With DFT (LDA), we obtain for the Ir₂Cu₃(101̄1) surface [R3̄m, no. 166] (6.9 Å film) (remark: doubtful: it includes the strain energy of another functional's geometry) a γ_surf of 2.94 J/m^2.